We ran rev-vdW-DF2 on the Sr-Ca-Rh-Mg compound SrCaRh3Mg (space group R3m, no. 160) (remark: doubtful: it includes the strain energy of another functional's geometry) and found that its energy of mixing from Ca2Rh3Mg and Sr2Rh3Mg in the R-3m structure is 8.666 meV/atom.